Computed values

When Sc2PtZn in Fm-3m is calculated with r²SCAN, the crystallographic density Dx is 8.11 g/cm³, the decomposition energy (negative if stable) is -1 meV/atom, the energy of cohesion is 4.69 eV/atom and the Fermi-level density of states is 0.50 per eV per atom.